Compound & Symmetry & Theory & Result & experimental value \\
\hline
HfNb3C4 & C2/m & DFT-r2SCAN & density 9.10 g/cm³; energy above competing phases 4 meV/atom; cohesive energy 7.77 eV/atom; states at Fermi level 0.34 per eV per atom & - \\
In$_{6}$HgCs & R$\bar{3}$m, rhombohedral & DFT-r2SCAN & density 6.39 g/cm³; energy above competing phases 56 meV/atom; cohesive energy 2.07 eV/atom; states at Fermi level 0.45 per eV per atom & - \\
Ga$_{3}$Rh$_{2}$Ni & P4/mmm, tetragonal & DFT-r2SCAN & density 10.07 g/cm³; energy above competing phases 31 meV/atom; cohesive energy 4.60 eV/atom; states at Fermi level 0.46 per eV per atom & - \\
HfHg$_{3}$Se$_{2}$Cl$_{6}$ & P2$_{1}$/c, monoclinic & r2SCAN+rVV10 & density 5.94 g/cm³; energy above competing phases -37 meV/atom; cohesive energy 3.13 eV/atom & HfHg3Se2Cl6 (monoclinic): density 5.88 g/cm³ (calculated from X-ray cell) \\
HfNF & P21/c & DFT-r2SCAN & density 9.45 g/cm³; energy above competing phases -56 meV/atom; cohesive energy 6.86 eV/atom & - \\
Au$_{2}$Ag$_{3}$Ba$_{3}$ & Cmcm, orthorhombic & DFT-r2SCAN & density 7.57 g/cm³; energy above competing phases 16 meV/atom; cohesive energy 3.20 eV/atom; states at Fermi level 0.45 per eV per atom & - \\
In$_{3}$S$_{4}$ & Fd$\bar{3}$m, cubic & DFT-r2SCAN & density 4.65 g/cm³; energy above competing phases 74 meV/atom; cohesive energy 3.39 eV/atom; states at Fermi level 0.32 per eV per atom & - \\
TaScGe & I4/mmm, tetragonal & DFT-r2SCAN & density 8.74 g/cm³; energy above competing phases 23 meV/atom; cohesive energy 5.93 eV/atom; states at Fermi level 0.67 per eV per atom & - \\